First-principles data

With r2SCAN, we obtain for AsBaK (P6_3/mmc, No. 194) a magnetic moment of 0.00 μB per atom.
Calculations on Na2Se2Zn (Ibam, No. 72) with r2SCAN yield a magnetic moment of 0.00 μB per atom.
Calculations on alpha-lithium metagallate with HSE06 yield a magnetic moment of 0.00 μB per atom.
Calculations on CoFeTa4O12 (Cmmm) with r²SCAN+U yield a magnetic moment of 0.39 μB per atom.
With r²SCAN+U, we obtain for Ca2HfMoO6 (P2_1/c, No. 14) a magnetic moment of 0.00 μB per atom.
Calculations on CrAu2 (Pnma) with r2SCAN yield a magnetic moment of 0.00 μB per atom.
With HSE06, we obtain for BeNaP (P6_3/mmc, No. 194) a magnetic moment of 0.00 μB per atom.
Calculations on NaCrCl3 (Cc) with r²SCAN+U yield a magnetic moment of 0.80 μB per atom.
Calculations on IO4PTh (Cmcm, No. 63) with r²SCAN+rVV10 yield a magnetic moment of 0.00 μB per atom.
With r²SCAN+U, we obtain for CoFeLaO6Sr (P2_1/m, No. 11) a magnetic moment of 0.60 μB per atom.
With PBEsol, we obtain for magnesium metavanadate (C2/c, No. 15) a magnetic moment of 0.00 μB per atom.
Calculations on LiNa3O8S2 (C2, No. 5) with PBEsol yield a magnetic moment of 0.00 μB per atom.
Calculations on NiCoO(PO4) (Imma) with r2SCAN yield a magnetic moment of 0.00 μB per atom.
Calculations on Cs2NaP (P63/mmc) with r2SCAN yield a magnetic moment of 0.00 μB per atom.
Calculations on CaNi2Si (Pmma) with PBEsol (remark: the magnetic order is undecided) yield a magnetic moment of 0.22 μB per atom.
With r2SCAN, we obtain for Li5S4Sb (R-3m, No. 166) a magnetic moment of 0.00 μB per atom.